First-principles data

RPBE//rev-vdW-DF2 predicts that the reaction Ru(PF3)5(g) + 3 CH3CH2I(g) + 15 H2(g) → Ru(s) + 3 C2H4(g) + 5 PH3(g) + 15 HF(g) + 3 HI(g) (remark: this method missed its lab check, putting depositions too far uphill) has an electronic reaction energy of 9.55 eV, a reaction free energy with each gas at 1 bar (200 °C) of 3.63 eV, a reaction free energy with each gas at 1 bar (300 °C) of 2.30 eV and a reaction free energy with each gas at 1 bar (400 °C) of 1.01 eV.
r²SCAN+rVV10//rev-vdW-DF2 gives the reaction MoCl5(g) → Mo(s) + 5/2 Cl2(g) (remark: this method missed its lab check, putting depositions too far uphill) an electronic reaction energy of 5.58 eV, a reaction free energy with each gas at 1 bar (200 °C) of 4.69 eV, a reaction free energy with each gas at 1 bar (300 °C) of 4.52 eV and a reaction free energy with each gas at 1 bar (400 °C) of 4.35 eV.